At the PBEsol level, rhombohedral V3Sb2 (R-3m) shows a density of electronic states g(E) within roughly 0.2 eV on either side of the Fermi level of 0.852 states/eV per atom.
At the PBEsol level, orthorhombic ZrSiCSn (Pmn2_1) shows a density of electronic states g(E) within roughly 0.2 eV on either side of the Fermi level of 0.561 states/eV per atom.
At the PBE level, Fe3CoS2Se2 (Pm) (-3% uniaxial strain along [100]) shows a density of electronic states g(E) within roughly 0.2 eV on either side of the Fermi level of 0.753 states/eV per atom.
At the PBEsol level, trigonal Cs2MnPtI6 (P-3m1) shows a density of electronic states g(E) within roughly 0.2 eV on either side of the Fermi level of 0.419 states/eV per atom, a spin polarization around the Fermi energy of -8.54 % and a largest single-site spin moment (m_max) of 4.516 Bohr magnetons.
At the PBE level, tetragonal La2PtZn (P4/mmm) shows a density of electronic states g(E) within roughly 0.2 eV on either side of the Fermi level of 0.930 states/eV per atom and a mean carrier speed at the Fermi energy of 3.843 10⁵ m/s.
According to PBEsol, orthorhombic MgNiZn (Imma) has a density of electronic states g(E) within roughly 0.2 eV on either side of the Fermi level of 0.435 states/eV per atom.
According to PBEsol, tetragonal Ce2RuAlO6 (P4/mmm) (remark: doubtful) has a density of electronic states g(E) within roughly 0.2 eV on either side of the Fermi level of 1.340 states/eV per atom.
According to PBEsol, orthorhombic CoPd3Ge2 (Amm2) has a density of electronic states g(E) within roughly 0.2 eV on either side of the Fermi level of 0.916 states/eV per atom, a spin polarization around the Fermi energy of -51.52 % and a largest single-site spin moment (m_max) of 1.444 Bohr magnetons.
At the r2SCAN level, KLaRu2O6 (P4/mmm) shows a density of electronic states g(E) within roughly 0.2 eV on either side of the Fermi level of 0.294 states/eV per atom, a spin polarization around the Fermi energy of -61.78 % and a largest single-site spin moment (m_max) of 1.427 Bohr magnetons.
At the PBE+D3 level, cubic LaIn3 (Pm-3m) shows a density of electronic states g(E) within roughly 0.2 eV on either side of the Fermi level of 0.510 states/eV per atom, a Voigt–Reuss–Hill shear modulus of 30.33 GPa, a Young's modulus (Voigt–Reuss–Hill average) of 76.50 GPa, a C11 of 91.86 GPa, a C12 of 34.16 GPa and a C44 of 31.36 GPa.
At the LDA level, trigonal NbWS2Se2 (P3m1) (+3% biaxial strain parallel to (0001)) shows a density of electronic states g(E) within roughly 0.2 eV on either side of the Fermi level of 0.501 states/eV per atom.
At the PBE level, tetragonal YScIn2N4 (I4/mmm) (applied [001]–[100] shear of +1.5%) (remark: doubtful) shows a density of electronic states g(E) within roughly 0.2 eV on either side of the Fermi level of 0.010 states/eV per atom.
At the vdW-DF-cx level, a 2D form of Re2S3Se shows a density of electronic states g(E) within roughly 0.2 eV on either side of the Fermi level of 0.252 states/eV per atom.
According to LDA (VWN), a 2D form of CrSe2 (+4% in-plane uniaxial strain perpendicular to the shortest lattice vector) has a density of electronic states g(E) within roughly 0.2 eV on either side of the Fermi level of 0.869 states/eV per atom, a spin polarization around the Fermi energy of 87.92 % and a largest single-site spin moment (m_max) of 2.326 Bohr magnetons.
According to rSCAN, cubic LuIn3 (Pm-3m) (remark: doubtful) has a density of electronic states g(E) within roughly 0.2 eV on either side of the Fermi level of 0.389 states/eV per atom.
At the TPSS level, trigonal TiZr2N3 (P-3m1) shows a density of electronic states g(E) within roughly 0.2 eV on either side of the Fermi level of 0.353 states/eV per atom.